DFT results

| formula | space group | method | E$_{form}$ [eV/atom] |
|---|---|---|---|
| lithium aluminum selenide | Pna2$_1$, No. 33 | r2SCAN | -1.26 |
| Sr2Bi2O2Se3 | C2/m | r2SCAN | -1.69 |
| CuSi$_2$P$_3$ | Imm2, No. 44 | r2SCAN | -0.27 |
| NiPNO5 | Pmn21 | r2SCAN+U+rVV10 | -1.28 |
| AgPb2Br5 | C2/c | r2SCAN+rVV10 | -0.90 |
| AgGaSiSe$_4$ | I$\bar{4}$, No. 82 | r2SCAN+rVV10 | -0.52 |
| actinium chloride | P6$_3$/m, No. 176 | r2SCAN+rVV10 | -2.96 |
| PbCuAsO4 | P-1 | r2SCAN | -1.23 |
| Ba3Fe3NbSi2O14 | P321 | r2SCAN+U | -2.79 |
| Ge$_3$Se$_2$S | C2/m, No. 12 | r2SCAN | -0.13 |
| Ba$_2$LuNbO$_6$ | Fm$\bar{3}$m, No. 225 | r2SCAN | -3.41 |
| La$_5$Ti$_2$O$_{12}$ | C2/m, No. 12 | r2SCAN | -3.52 |